With DFT (r2SCAN), we obtain for trigonal InO₆ScTe in P-31c, #163 an E(VB) − E(VB−1) of 0.00 eV.